Simulation summary

We ran RPA+rSE@PBEsol//r2SCAN+rVV10 on Al(CH3)2Cl on mono-F-terminated Si(100)-2×1 (one F per dimer atom) (molecular adsorption, coverage 0.85 nm⁻²) (remark: not checked against measurements; counts from the monomer, though the vapour can be largely dimers; at best metastable, as a reacted form is lower in r2SCAN+rVV10) and found that its adsorption energy, defined as E(adsorbate/surface) − E(surface) − E(free adsorbate) is -0.92 eV.
When atomic F adsorbed on amorphous SiO2 with 4.1 F per nm² (coverage of 0.69 × 10¹⁴ cm⁻²) is calculated with rev-vdW-DF2//r2SCAN+rVV10 (remark: not checked against measurements; one small patch, and a learned potential made the glass; the surface is metastable, as it has a lower form; a bond of the surface opens), the adsorption energy, defined as E(adsorbate/surface) − E(surface) − E(free adsorbate) is -1.90 eV and the ΔE_ads relative to ½ F₂(g) is -0.72 eV.
We ran RPBE//rev-vdW-DF2 on Cl atom adsorbed on Ir(111) at a CO precoverage of 7.8 nm⁻² (simulation cell of 1.03 nm² in the surface plane) (remark: the same calculation in rev-vdW-DF2 missed its lab check on clean surfaces; the layer rearranges into a higher form than its reference, and a lower one may exist) and found that its energy of adsorption (negative = exothermic) is -2.01 eV and its adsorption energy difference from the bare surface (positive if weaker) is 0.56 eV.
We ran rev-vdW-DF2//r2SCAN+rVV10 on C2H4 adsorbed on hydroxylated anatase TiO2(001), with 4.7 terminal OH per nm² (coverage 0.78 per nm², intact) (remark: not checked against measurements; the real surface's reconstruction is left out) and found that its adsorption energy, defined as E(adsorbate/surface) − E(surface) − E(free adsorbate) is -0.35 eV.
We ran r2SCAN+rVV10 on (2,4-dimethylpentadienyl)(ethylcyclopentadienyl)ruthenium adsorbed on amorphous Si3N4 with 4.3 NH2 and 4.3 NH per nm² (molecular adsorption, coverage 0.86 nm⁻²) (remark: not checked against measurements; one small patch, and a learned potential made the glass; the surface is metastable, as it has a lower form) and found that its adsorption energy, defined as E(adsorbate/surface) − E(surface) − E(free adsorbate) is -0.96 eV.
When atomic Cl adsorbed on GaN(0001), with OH on three in four of the top Ga atoms and H2O on the rest (coverage 0.95 per nm²) is calculated with RPBE-D3//r2SCAN+rVV10 (remark: not checked against measurements; the slab has an unscreened polarization field; the surface is metastable, as it has a lower form), the adsorption energy, defined as E(adsorbate/surface) − E(surface) − E(free adsorbate) is -0.77 eV and the ΔE_ads relative to ½ Cl₂(g) is 0.53 eV.
When SiPh(OMe)3 adsorbed on 4H-SiC(0001), with one OH on each top Si atom (molecular adsorption, coverage 0.56 nm⁻²) is calculated with HSE06-D3//r2SCAN+rVV10 (remark: not checked against measurements; an idealized termination), the adsorption energy, defined as E(adsorbate/surface) − E(surface) − E(free adsorbate) is -0.92 eV.
When SOCl₂ on the bare CoSi₂(111) surface, terminated by a complete Si-Co-Si trilayer (molecular adsorption, coverage 0.91 nm⁻²) is calculated with r2SCAN+rVV10 (remark: not checked against measurements; at best metastable, as a reacted form is lower in r2SCAN+rVV10), the adsorption energy, defined as E(adsorbate/surface) − E(surface) − E(free adsorbate) is -0.83 eV.
When WCl₅ on the bare cobalt (0001) surface (molecular adsorption, coverage 1.19 nm⁻²) is calculated with r2SCAN+rVV10 (remark: this method missed its lab check), the adsorption energy, defined as E(adsorbate/surface) − E(surface) − E(free adsorbate) is -4.20 eV.
When SiH₂Cl₂(ads) on freestanding ML-WS₂ (molecular adsorption, coverage 0.72 nm⁻²) is calculated with ωB97M-V//r2SCAN+rVV10 (remark: not checked against measurements), the adsorption energy, defined as E(adsorbate/surface) − E(surface) − E(free adsorbate) is -0.40 eV.
We ran ωB97M-V//r2SCAN+rVV10 on Ni(CO)₄/hydroxylated α-Al₂O₃(0001), bridging OH density 15.3 nm⁻² (molecular adsorption, coverage 0.73 nm⁻²) (remark: not checked against measurements) and found that its adsorption energy, defined as E(adsorbate/surface) − E(surface) − E(free adsorbate) is -0.54 eV.
We ran rev-vdW-DF2 on SiMe2Cl2 adsorbed on bare cubic TaN(100), distorted (molecular adsorption, coverage 0.65 nm⁻²) (remark: the same calculation in r2SCAN+rVV10 missed its lab check; partly dissociated, with a bond stretched by over 18%; the thin slab distorts; the surface is metastable, as it has a lower form; at best metastable, as a reacted form is lower in r2SCAN+rVV10) and found that its adsorption energy, defined as E(adsorbate/surface) − E(surface) − E(free adsorbate) is -2.14 eV.